According to rVV10, β-PtAl has a cell volume per atom of 15.0 Å³ per atom.
According to r2SCAN+D3(BJ), In3As2Sb (Cmc21, orthorhombic) has a cell volume per atom of 30.2 Å³ per atom.
At the SevenNet-l3i5 (machine-learned potential) level, NiSn2 (Fm-3m, cubic) shows a cell volume per atom of 20.9 Å³ per atom.
At the r²SCAN level, GaAl2PAs2 (C2/m) shows a cell volume per atom of 17.7 Å³ per atom.